Calculated properties

Ti3AlN (Pm-3m)
functional: SevenNet-l3i5 (machine-learned potential)
enthalpy of formation: -1.0 eV/atom

InZn3PAs2 (P-6m2, No. 187)
functional: PET-OMat-S (machine-learned potential)
enthalpy of formation: -0.1 eV/atom